At the DFT-r2SCAN level, Ca substituting for Sr (site 2 of 2) in Sr3Fe2CoO9 (P-3m1) (1 in 9) (remark: doubtful) shows an electronic density of states near the Fermi level (within about 0.4 eV) of 0.242 states/eV per atom.